Calculated properties

KP2BiSe6 (P21), Ge substituting for Bi, 1 in 4; DFT-HSE06; energy of substitution 1.43 eV
Sn3CdAt8 (Pm); r²SCAN+rVV10; hole conductivity effective mass (directional harmonic mean) 0.668 mₑ; shear modulus (VRH average) 7.58 GPa; Young's modulus (Voigt–Reuss–Hill average) 19.70 GPa; ΔH_mix relative to CdAt2 (R-3m) and SnAt2 (R-3m) 5.524 meV atom⁻¹; ν_VRH 0.299
In4Ni2Mg (R-3m); r²SCAN+rVV10; mean density of states in a window of roughly ±0.2 eV centred on E_F 0.448 states/eV per atom
Hg2CdSeTe2 (Imm2), (100) face, d_slab = 6.8 Å; DFT (LDA); E_vac − E_VBM 5.19 eV
InTiZr2 (P4/mmm), Nb dopant on a Zr site, sublattice concentration 1/16; GAM; mean density of states in a window of roughly ±0.4 eV centred on E_F 1.189 states/eV per atom
L10 PtNi, Ge dopant on a Pt site, sublattice concentration 1/16; DFT-PBEsol; mean density of states in a window of roughly ±0.4 eV centred on E_F 1.488 states/eV per atom; spin polarization near E_F -29.61 %; net spin magnetic moment per cell 13.36 μB; max. atomic spin moment m_s 0.640 μB
ZnCu2Au (Pmmm); DFT-r2SCAN; length of lattice vector a 2.763 angstrom; b 3.580 angstrom; cell length c 5.484 angstrom
CoSc2SiGe (C2/m), (010) face, d_slab = 7.8 Å; r²SCAN+rVV10; work function 4.20 eV